Formula & Symmetry & Case & Theory & Computed band gap [eV] & experiment \\
\hline
O$_{6}$SnTa$_{2}$ & C2/c & - & HSE06 & 3.12 & - \\
InLa$_{3}$S$_{6}$ & R3 & - & r2SCANh & 2.95 & - \\
NiWB2 & Pm & - & HISS & 0.00 & - \\
AlCa$_{2}$Zn & Cmcm & - & HSE06 & 0.00 & - \\
LuMgNO & P4/mmm & +3% (110) biaxial strain & HSE06 & 2.09 & - \\
CdCsLiO$_{2}$ & P3m1 & - & optB86b-vdW & 1.42 & - \\
TaCu5 & P-62m & - & r2SCAN & 0.00 & - \\
Ag$_{3}$Ga$_{2}$InPd$_{3}$Pt$_{3}$ & Cmm2 & - & optB88-vdW & 0.00 & - \\
MgHgZn3Te5 & R3m & - & LDA & 0.56 & - \\
AuLiNb & Cmme & using the NbAuAg cell parameters & LDA & 0.00 & - \\
TiCuZnAl & F-43m & - & r2SCAN & 0.00 & - \\
ordered Mg$_{0.8}$Zn$_{0.2}$O & I4/m & - & WC & 3.42 & - \\
YZrAg4 & Cmmm & - & HSE12s & 0.00 & - \\
CuRuVZn & F$\bar{4}$3m & - & WC & 0.00 & - \\
AlC$_{2}$Ta & P4/mmm & - & PBEsol & 0.00 & - \\
Ag$_{2}$Cu$_{6}$IrPt & Pm & - & MS-PBEl & 0.00 & - \\
In2O3 & C2/m & - & r2SCAN & 1.55 & In2O3 (Ia-3): optical gap 3.75 eV (direct, undoped) \\
C$_{3}$CrTaTi & Imm2 & - & HISS & 0.00 & - \\
MoPd$_{4}$ & I4/m & +1% (001) biaxial strain & HSE06 & 0.00 & - \\
carbon dioxide (CO$_{2}$) & R$\bar{3}$c & - & rVV10 & 6.29 & - \\
AgAlSTe & I212121 & on the lattice of AgGaSTe & HISS & 2.30 & - \\
KRhSe$_{2}$ & R$\bar{3}$m & using the RbRhSe$_{2}$ cell parameters & MN15 & 3.01 & - \\
KLiSe6At2 & R3 & - & r2SCAN & 1.16 & - \\
B7P2Bi3Sb2 & R3m & - & PBEsol0 & 1.29 & - \\